Simulation summary

compound, case, theory, remark, "piezoelectric constant d33,f of a clamped film (along its normal) [pm/V]"
wurtzite AlN with Sc on 27.1% of the cation sites, "(0001) film at -1% biaxial strain, one quasi-random Al35Sc13N48 cell, single domain", r²SCAN+rVV10, not checked against measurements, 7.18
polar orthorhombic (Pca21) HfO2 with Sc on 6.25% of the cation sites and compensating vacancies on 1.56% of the O sites, "(001) film at 0% biaxial strain, one quasi-random Hf30Sc2O63 cell, single domain, axis 1 the long one and 3 along the polarization as counted from fluorite", r2SCAN, not checked against measurements, -2.80
polar orthorhombic (Pca21) Hf0.5Zr0.5O2 with Ba on 6.25% of the cation sites and compensating vacancies on 3.12% of the O sites, "(001) film at +2% biaxial strain, one quasi-random Hf15Zr15Ba2O62 cell, single domain, axis 1 the long one and 3 along the polarization as counted from fluorite", r²SCAN+rVV10, not checked against measurements, -7.33
wurtzite AlN with Mg on 8.33% of the cation sites and Zr on 8.33% of the cation sites, "(0001) film at 0% biaxial strain, one quasi-random Al40Mg4Zr4N48 cell, single domain", r²SCAN+rVV10, this method missed its lab check, 6.31
wurtzite Al0.67Sc0.33N with 16.7% Ga on the cation sublattice, "(0001) monodomain film, in-plane biaxial strain +3%, a single quasi-random Al24Sc16Ga8N48 configuration", r2SCAN, the same calculation in r2SCAN+rVV10 missed its lab check, 20.64
wurtzite GaN with 33.3% La on the cation sublattice, "(0001) monodomain film, in-plane biaxial strain 0%, a single quasi-random Ga32La16N48 configuration", LDA, the same calculation in r2SCAN+rVV10 missed its lab check, 5.37
polar Pca2₁ HfO2 containing Mg on 3.12% of cation sites together with compensating O-site vacancies on 1.56% of O sites, "(111) film, -3% biaxial strain, Hf31MgO63 SQS cell, single domain, axis 1 = long axis, axis 3 ∥ P (fluorite reference)", r²SCAN+rVV10, not checked against measurements, -3.23
wurtzite GaN with Gd on 8.33% of the cation sites, "(0001) film at -3% biaxial strain, one quasi-random Ga44Gd4N48 cell, single domain", r2SCAN, the same calculation in r2SCAN+rVV10 missed its lab check, 1.19
polar Pca2₁ Hf0.5Zr0.5O2 containing Ba on 3.12% of cation sites together with compensating O-site vacancies on 1.56% of O sites, "(001) film, -1% biaxial strain, Zr16Hf15BaO63 SQS cell, single domain, axis 1 = long axis, axis 3 ∥ P (fluorite reference)", LDA, not checked against measurements, -3.85
polar Pca2₁ Hf0.5Zr0.5O2 containing Mg on 3.12% of cation sites together with compensating O-site vacancies on 1.56% of O sites, "(111) film, 0% biaxial strain, Zr16Hf15MgO63 SQS cell, single domain, axis 1 = long axis, axis 3 ∥ P (fluorite reference)", r2SCAN, not checked against measurements, -2.18
wurtzite ZnO with 8.33% Be on the cation sublattice, "(0001) monodomain film, in-plane biaxial strain -2%, a single quasi-random Zn44Be4O48 configuration", r²SCAN+rVV10, this method missed its lab check, 3.78
wurtzite-structure ZnO, "single-domain (0001) epitaxial film, -2% in-plane biaxial strain", LDA, "not checked against measurements; may be wrong, to judge by measurements", 3.91
wurtzite AlN with 16.7% Gd on the cation sublattice, "(0001) monodomain film, in-plane biaxial strain +2%, a single quasi-random Al40Gd8N48 configuration", PBEsol, the same calculation in r2SCAN+rVV10 missed its lab check, 8.79
wurtzite GaN with 33.3% Sc on the cation sublattice, "(0001) monodomain film, in-plane biaxial strain -3%, a single quasi-random Ga32Sc16N48 configuration", PBEsol, the same calculation in r2SCAN+rVV10 missed its lab check, 2.56
wurtzite GaN with 8.33% Sc on the cation sublattice, "(0001) monodomain film, in-plane biaxial strain +2%, a single quasi-random Ga44Sc4N48 configuration", PBEsol, the same calculation in r2SCAN+rVV10 missed its lab check, 4.40
polar Pca2₁ Hf0.5Zr0.5O2 containing Sr on 6.25% of cation sites together with compensating O-site vacancies on 3.12% of O sites, "(111) film, -2% biaxial strain, Hf15Zr15Sr2O62 SQS cell, single domain, axis 1 = long axis, axis 3 ∥ P (fluorite reference)", PBEsol, not checked against measurements, -5.68
polar Pca2₁ HfO2 containing Y on 6.25% of cation sites together with compensating O-site vacancies on 1.56% of O sites, "(111) film, +3% biaxial strain, Hf30Y2O63 SQS cell, single domain, axis 1 = long axis, axis 3 ∥ P (fluorite reference)", r²SCAN+rVV10, not checked against measurements; functionals disagree widely, 0.95
Ce-alloyed polar Pca2₁ HfO2 with Ce on 6.25% of cation sites, "(001) film, 0% biaxial strain, Hf30Ce2O64 SQS cell, single domain, axis 1 = long axis, axis 3 ∥ P (fluorite reference)", r2SCAN, not checked against measurements, -3.40
wurtzite AlN with 8.33% B on the cation sublattice, "(0001) monodomain film, in-plane biaxial strain 0%, a single quasi-random Al44B4N48 configuration", PBEsol, the same calculation in r2SCAN+rVV10 missed its lab check, 4.12
polar Pca2₁ ZrO2 containing Gd on 12.5% of cation sites together with compensating O-site vacancies on 3.12% of O sites, "(111) film, 0% biaxial strain, Zr28Gd4O62 SQS cell, single domain, axis 1 = long axis, axis 3 ∥ P (fluorite reference)", r2SCAN, not checked against measurements; a more distorted form of the stress-free polar phase is lower; functionals disagree widely, -0.54
polar orthorhombic (Pca21) HfO2, "(011) thin film under -1% epitaxial strain, equal biaxial, single-domain, Cartesian 1 along the longest lattice vector, 3 along +P with fluorite as the zero of polarization", r2SCAN, not checked against measurements, -0.85
"polar orthorhombic ZrO2 (S.G. 29, Pca21), 1.56% O site vacancies, uncompensated", "epitaxial (111) film, -2% in-plane biaxial strain, Zr32O63 supercell, single domain, 1 = long axis, 3 = direction of P with fluorite as reference", r²SCAN+rVV10, not checked against measurements, -3.50
wurtzite AlN co-doped with Ca (8.33% of cation sites) and Zr (8.33% of cation sites), "(0001) monodomain film, in-plane biaxial strain +3%, a single quasi-random Al40Ca4Zr4N48 configuration", LDA, the same calculation in r2SCAN+rVV10 missed its lab check, 14.22
wurtzite GaN with Sc on 16.7% of the cation sites, "(0001) film at +1% biaxial strain, one quasi-random Ga40Sc8N48 cell, single domain", r2SCAN, the same calculation in r2SCAN+rVV10 missed its lab check, 4.72
Ti-alloyed polar Pca2₁ Hf0.5Zr0.5O2 with Ti on 12.5% of cation sites, "(001) film, 0% biaxial strain, Hf14Zr14Ti4O64 SQS cell, single domain, axis 1 = long axis, axis 3 ∥ P (fluorite reference)", r2SCAN, not checked against measurements, -6.02
wurtzite GaN co-doped with Zn (16.7% of cation sites) and Hf (16.7% of cation sites), "(0001) monodomain film, in-plane biaxial strain +2%, a single quasi-random Ga32Zn8Hf8N48 configuration", r2SCAN, the same calculation in r2SCAN+rVV10 missed its lab check, 9.01
polar orthorhombic (Pca21) Hf0.5Zr0.5O2 with Zn on 3.12% of the cation sites and compensating vacancies on 1.56% of the O sites, "(001) film at +2% biaxial strain, one quasi-random Zr16Hf15ZnO63 cell, single domain, axis 1 the long one and 3 along the polarization as counted from fluorite", PBEsol, not checked against measurements, -5.59
polar Pca2₁ Hf0.5Zr0.5O2 containing Sc on 6.25% of cation sites together with compensating O-site vacancies on 1.56% of O sites, "(001) film, +3% biaxial strain, Hf15Zr15Sc2O63 SQS cell, single domain, axis 1 = long axis, axis 3 ∥ P (fluorite reference)", r2SCAN, not checked against measurements, -7.35
polar orthorhombic (Pca21) Hf0.5Zr0.5O2 with Ga on 12.5% of the cation sites and compensating vacancies on 3.12% of the O sites, "(001) film at -2% biaxial strain, one quasi-random Hf14Zr14Ga4O62 cell, single domain, axis 1 the long one and 3 along the polarization as counted from fluorite", r²SCAN+rVV10, not checked against measurements, -2.66
polar orthorhombic (Pca21) Hf0.5Zr0.5O2, "(001) film, +2% biaxial strain, Hf16Zr16O64 SQS cell, single domain, axis 1 = long axis, axis 3 ∥ P (fluorite reference)", r2SCAN, not checked against measurements, -5.87
polar Pca2₁ Hf0.5Zr0.5O2 containing Ca on 6.25% of cation sites together with compensating O-site vacancies on 3.12% of O sites, "(001) film, -2% biaxial strain, Hf15Zr15Ca2O62 SQS cell, single domain, axis 1 = long axis, axis 3 ∥ P (fluorite reference)", r²SCAN+rVV10, not checked against measurements, -1.69
polar Pca2₁ ZrO2 containing La on 12.5% of cation sites together with compensating O-site vacancies on 3.12% of O sites, "(001) film, +2% biaxial strain, Zr28La4O62 SQS cell, single domain, axis 1 = long axis, axis 3 ∥ P (fluorite reference)", r²SCAN+rVV10, not checked against measurements; the polar phase is strongly distorted, -1.76